α-cristobalite-structured SiO2(001) covered by Cu(111) by r2SCAN+rVV10 with HSE06 band edges → n-type SBH 3.47 eV; vs experiment: Cu on SiO2 (amorphous): Schottky barrier for electrons = 3.8 eV (film, relative to Al barrier set at 3.2 eV, MOS flat-band voltage)
hcp Lu(0001)/cubic C(100) interface by r2SCAN+rVV10 with HSE06 band edges (remark: this method failed a lab check: a barrier's change between two metals on one substrate) → n-type SBH 4.11 eV, p-type SBH 1.20 eV
WC/Ga2AsP(001) by r2SCAN with HSE06 band edges (remark: this method failed a lab check: a barrier's change between two contacts on one III–V crystal; this method failed a lab check: a barrier's change between two nitrides or other such compounds on Si or Ge) → n-type SBH 1.06 eV, p-type SBH 0.753 eV
bcc Nb(100)/tetragonal Ca4As2O(001) interface by r2SCAN+rVV10 with HSE06 band edges (remark: this method failed a lab check: a barrier's change between two metals on one substrate) → n-type SBH -0.0852 eV, p-type SBH 1.94 eV
monolayer GaS on VSe2 by r2SCAN+rVV10 with HSE06 band edges (remark: this method failed a lab check: a barrier's change between two contacts, against spectra) → n-type SBH 1.58 eV, p-type SBH 1.69 eV
Ta/GaP(100) by r2SCAN with HSE06 band edges (remark: this method failed a lab check: a barrier's change between two contacts on one III–V crystal; this method failed a lab check: a barrier's change between two nitrides or other such compounds on Si or Ge) → n-type SBH 1.29 eV, p-type SBH 0.942 eV
cubic LuS(100)/rhombohedral YOF(0001) interface by r2SCAN+rVV10 with HSE06 band edges (remark: this method failed a lab check: a barrier's change between two metals on one substrate) → n-type SBH 0.746 eV, p-type SBH 5.91 eV
monolayer GaS/Pb(111) by r2SCAN+rVV10 with HSE06 band edges (remark: this method failed a lab check: a barrier's change between two contacts, against spectra) → n-type SBH 0.492 eV, p-type SBH 2.78 eV
tetragonal Ni3P(110)/TiO2(100) (P42/mnm) interface by r2SCAN+rVV10 with HSE06 band edges (remark: this method failed a lab check: a barrier's change between two metals on one substrate) → n-type SBH 0.463 eV, p-type SBH 2.91 eV
hcp Er(10-10)/Ruddlesden-Popper Ba2ZrS4(001) interface by r2SCAN+rVV10 with HSE06 band edges (remark: this method failed a lab check: a barrier's change between two metals on one substrate; 4f levels left out) → n-type SBH -1.23 eV, p-type SBH 2.60 eV
fcc Al(110)/cubic MgAl2O4(110) interface by r2SCAN+rVV10 with HSE06 band edges (remark: this method failed a lab check: a barrier's change between two metals on one substrate) → n-type SBH 2.90 eV, p-type SBH 4.37 eV
cubic Fe(110)/chalcopyrite CuAlTe2(110) interface by r2SCAN+rVV10 with HSE06 band edges (remark: this method failed a lab check: a barrier's change between two metals on one substrate) → n-type SBH 1.14 eV, p-type SBH 0.973 eV
cubic ZrRu(100)/triclinic HfZrO4(110) [baddeleyite (110)] interface, fit 3 by r2SCAN+rVV10 with HSE06 band edges (remark: this method failed a lab check: a barrier's change between two metals on one substrate) → n-type SBH 0.687 eV, p-type SBH 4.68 eV
L12 NbRh3(110)/cubic Y2O3(110) interface by r2SCAN+rVV10 with HSE06 band edges (remark: this method failed a lab check: a barrier's change between two metals on one substrate) → n-type SBH 1.55 eV, p-type SBH 4.13 eV
tetragonal Mo3B2(201)/cubic CoO(100) interface by r2SCAN+rVV10 with HSE06 band edges (remark: this method failed a lab check: a barrier's change between two metals on one substrate) → n-type SBH 2.06 eV, p-type SBH 1.56 eV
hexagonal Nb2AlC(10-10)/zircon-type CaCrO4(100) interface by r2SCAN+rVV10 with HSE06 band edges (remark: this method failed a lab check: a barrier's change between two metals on one substrate) → n-type SBH 0.212 eV, p-type SBH 3.35 eV
Cmcm TiSi2(001) on I41/amd ThCl4(101) by r2SCAN+rVV10 with HSE06 band edges (remark: this method failed a lab check: a barrier's change between two metals on one substrate) → n-type SBH 1.05 eV, p-type SBH 4.02 eV
hexagonal TaS2(0001)/tetragonal NiSi3P4(101) interface by r2SCAN+rVV10 with HSE06 band edges (remark: this method failed a lab check: a barrier's change between two metals on one substrate) → n-type SBH 0.566 eV, p-type SBH 0.346 eV
cubic VN(100)/tetragonal ThOS(001) interface by r2SCAN+rVV10 with HSE06 band edges (remark: this method failed a lab check: a barrier's change between two metals on one substrate) → n-type SBH -0.376 eV, p-type SBH 2.22 eV
polar orthorhombic hafnia-structured ZrO2(210) covered by Ag(001) by r2SCAN+rVV10 with HSE06 band edges → n-type SBH 2.00 eV
Pm-3m RuAl(100) on I41/a BaMoO4(001), fit 3 by r2SCAN+rVV10 with HSE06 band edges (remark: this method failed a lab check: a barrier's change between two metals on one substrate) → n-type SBH 1.22 eV, p-type SBH 4.30 eV
CoSi/InP(110) by r2SCAN with HSE06 band edges (remark: this method failed a lab check: a barrier's change between two contacts on one III–V crystal; this method failed a lab check: a barrier's change between two nitrides or other such compounds on Si or Ge) → n-type SBH 0.277 eV, p-type SBH 1.06 eV
P21/m Ta2Se3(10-1) on R-3m AgInO2(01-12) by r2SCAN+rVV10 with HSE06 band edges (remark: this method failed a lab check: a barrier's change between two metals on one substrate) → n-type SBH 0.128 eV, p-type SBH 1.49 eV
P6222 NbSi2(10-10) on Cmcm AgCuS(010) by r2SCAN+rVV10 with HSE06 band edges (remark: this method failed a lab check: a barrier's change between two metals on one substrate) → n-type SBH 0.667 eV, p-type SBH 0.462 eV
C15 ScNi2(111)/α-SeO2(100) interface by r2SCAN+rVV10 with HSE06 band edges (remark: this method failed a lab check: a barrier's change between two metals on one substrate) → n-type SBH 2.75 eV, p-type SBH 2.27 eV
monolayer ZrNCl/Au(111) by r2SCAN+rVV10 with HSE06 band edges (remark: this method failed a lab check: a barrier's change between two contacts, against spectra) → n-type SBH 0.318 eV, p-type SBH 2.56 eV
hexagonal Ti(10-11)/β-Lu2Si2O7(010) interface, fit 4 by r2SCAN+rVV10 with HSE06 band edges (remark: this method failed a lab check: a barrier's change between two metals on one substrate) → n-type SBH 1.84 eV, p-type SBH 4.89 eV
monolayer ZrS3/Cu(100) by r2SCAN+rVV10 with HSE06 band edges (remark: the sheet didn't stay whole; this method failed a lab check: a barrier's change between two contacts, against spectra) → n-type SBH 0.333 eV, p-type SBH 1.69 eV
rock-salt TbTe(100)/cubic PbTiO3(100) interface by r2SCAN+rVV10 with HSE06 band edges (remark: this method failed a lab check: a barrier's change between two metals on one substrate; 4f levels left out) → n-type SBH -0.0825 eV, p-type SBH 2.79 eV
C2/m NbAs2(001) on Pmn21 Ag3PS4(010) by r2SCAN+rVV10 with HSE06 band edges (remark: this method failed a lab check: a barrier's change between two metals on one substrate) → n-type SBH 0.916 eV, p-type SBH 1.38 eV
cubic LuRh2(110)/rhombohedral GeTe(11-20) interface by r2SCAN+rVV10 with HSE06 band edges (remark: this method failed a lab check: a barrier's change between two metals on one substrate) → n-type SBH 0.681 eV
tetragonal Fe2B(101)/cubic GeTe(110) interface by r2SCAN+rVV10 with HSE06 band edges (remark: this method failed a lab check: a barrier's change between two metals on one substrate) → n-type SBH 0.455 eV, p-type SBH -0.173 eV